Calculated properties

| Formula | Symmetry | Method | Result |
|---|---|---|---|
| monoclinic CdMn<sub>2</sub>Br<sub>6</sub> | C2/m, no. 12 | r2SCAN+U+rVV10 | net spin moment 0.0 Bohr magnetons per atom |
| orthorhombic AgAu<sub>6</sub>Ga<sub>2</sub> | Amm2, no. 38 | r2SCAN | volume per atom 17 A^3/atom |
| tetragonal Y<sub>5</sub>Ir<sub>2</sub>Ag | I4/mcm, no. 140 | r2SCAN | plasma energy 2.19 eV; r.m.s. Fermi speed 2.70 ×10⁵ m/s; product of resistivity and mean free path 29.5 ×10⁻¹⁶ Ω m²; minimum plasma energy ħω_p 2.03 eV; ħω_p (max) 2.27 eV; ρλ product along the best axis 28.0 ×10⁻¹⁶ Ω m² |
| Cs3Rb2TlBr6 | C2/m | r2SCAN+rVV10 | stiffness matrix element C<sub>44</sub> 16.9 GPa; stiffness matrix element C<sub>55</sub> 5.0 GPa; stiffness matrix element C<sub>66</sub> 3.4 GPa; stiffness matrix element C<sub>15</sub> 6.1 GPa; stiffness matrix element C<sub>25</sub> -3.5 GPa; stiffness matrix element C<sub>35</sub> -3.2 GPa |
| rhombohedral CsBe<sub>2</sub>NpCl<sub>8</sub> | R-3, no. 148 | r2SCAN+rVV10 | Np spin moment magnitude (with SOC) 3.57 Bohr magnetons; net spin moment with SOC 3.88 μB per formula unit |
| tetragonal Sr<sub>4</sub>SbSe<sub>2</sub>Cl | I4/mmm, no. 139 | r2SCAN+rVV10 | energy offset between the first and second valence bands 0.00 eV |
| orthorhombic ordered SnAs<sub>0.5</sub>P<sub>0.5</sub> | Amm2, no. 38 | r2SCAN | stiffness matrix element C<sub>44</sub> 20.8 GPa; stiffness matrix element C<sub>55</sub> 22.2 GPa; stiffness matrix element C<sub>66</sub> 53.8 GPa |
| tetragonal CaMgPd<sub>6</sub> | P4/mmm, no. 123 | r2SCAN | reflectance at 450 nm 52 %; reflectance at 550 nm 55 %; reflectance at 633 nm 54 %; reflectance at 650 nm 54 % |
| CuHF3 | P21/c | HSE06 | largest magnitude of the magnetisation integrated over one Cu-centred atomic sphere 0.82 Bohr magnetons |
| Nb7Te12 | C2/m | HSE06 | calculated band gap E<sub>g</sub> 0.0 eV |
| hexagonal Y<sub>3</sub>Ir<sub>2</sub>AuIn<sub>3</sub> | P-62m, no. 189 | r2SCAN | calculated band gap with SOC 0.00 eV |
| hexagonal Co<sub>6</sub>AgP<sub>4</sub> | P-6m2, no. 187 | r2SCAN | plasma energy 2.02 eV; r.m.s. Fermi speed 2.98 ×10⁵ m/s; product of resistivity and mean free path 40.8 ×10⁻¹⁶ Ω m²; minimum plasma energy ħω_p 1.92 eV; ħω_p (max) 2.21 eV; ρλ product along the best axis 31.2 ×10⁻¹⁶ Ω m² |
| K3AcAs2S8 | C2/c | r2SCAN+rVV10 | electric field gradient (EFG) V<sub>zz</sub> at actinium nuclei -11.6 ×10²¹ V/m²; asymmetry parameter of the electric field gradient at Ac 0.08; electric field gradient (EFG) V<sub>zz</sub> at arsenic nuclei -4.75 ×10²¹ V/m²; asymmetry parameter of the electric field gradient at As 0.36; magnitude of e²qQ/h at the As site 35.8 MHz; highest-frequency As NQR line 18.3 MHz |
| monoclinic ordered CsBa<sub>0.5</sub>Sr<sub>0.5</sub>Br<sub>3</sub> | P2<sub>1</sub>/c, no. 14 | r2SCAN+rVV10 shifted to the HSE06 gap | n<sub>∞</sub> 1.69; electronic dielectric constant 2.84; 589 nm refractive index 1.71; Δn (long-wavelength limit) 0.007; 589 nm birefringence 0.008; Abbe's number 36 |
| WMnLi4O6 | C2, monoclinic | r2SCAN+U | effective density of states at the valence band edge at room temperature 6.7e+20 cm⁻³; E(VB) − E(VB−1) in the spin channel of the valence-band maximum 0.05 eV; energy separation between the spin-up and spin-down valence-band maxima 2.06 eV |
| tetragonal NiIr<sub>5</sub>Ga<sub>4</sub> | P4/mmm, no. 123 | r2SCAN | unscreened Drude ħω_p 4.14 eV; lowest unscreened intraband plasma energy over electric-field directions 3.18 eV; lowest plasmon frequency 20.27 eV; solar absorptance of an opaque sample 44 %; VLT (10 nm film) 21 %; hyperbolic window width 0.00 eV |